Computed values

Formula  Space group  Theory  Result
NiMn2Te6  P-31m  r2SCAN+rVV10  E_f -0.32 eV/atom
LiTl2AuTe2  Ibam  r2SCAN+rVV10  E_hull 68 meV atom⁻¹; cohesive energy (E_coh) 2.94 eV/atom; crystallographic density D_x 8.54 g/cm³; formation enthalpy with spin-orbit coupling -0.369 eV/atom